1. 2H-SiC, initial structure: wurtzite: r²SCAN (remark: doubtful: it includes the strain energy of another functional's geometry) ΔE (vs. R3m phase) -883.9 meV atom⁻¹